amorphous InGaZnO4, O atom (bonded to 1 In, 1 Ga and 1 Zn; 3.23 Å from the defect) at an O vacancy (charge +2; the missing O was bonded to 3 In; nearest metals In at 2.1 Å, In at 2.2 Å, In at 2.2 Å, Zn at 3.0 Å and In at 3.2 Å) by HSE06 on r²SCAN geometries (remark: such values missed their lab check; a learned potential made the glass) → ¹⁷O C_Q 5.20 MHz